First-principles data

The N vacancy (V_{N}) in alpha-GaN (charge +2, spin 1/2, about C3v symmetry, nucleus: Ga with 4 N at 1.93 to 1.98 Å, 3.05 Å from the atom with the most spin, mean of 6 alike) was studied in DD-PBE0 on HSE06 geometries (remark: this charge is never the stable one; rough, as it's sensitive to the k-mesh; the isotropic part lacks core polarization), where its isotropic hyperfine parameter a(⁶⁹Ga) equals 21.7 MHz and its Ga-69 dipolar hyperfine constant A_dip (A∥ = A_iso + 2A_dip) equals 1.44 MHz.
A pair made of the Ga vacancy and O-site N (V_{Ga}–N_{O}) in β-Ga₂O₃ (charge +3, spin 1/2, on the Ga site with 4 O at a mean 1.84 Å and the O site with 3 Ga at a mean 1.91 Å, about Cs symmetry, nucleus: Ga with 5 O at 1.89 to 2.05 Å, 3.52 Å from the atom with the most spin, mean of 2 alike) was studied in DD-PBE0 on HSE06 geometries (remark: the isotropic part lacks core polarization), where its isotropic hyperfine parameter a(⁶⁹Ga) equals 6.78 MHz and its Ga-69 dipolar hyperfine constant A_dip (A∥ = A_iso + 2A_dip) equals 1.37 MHz.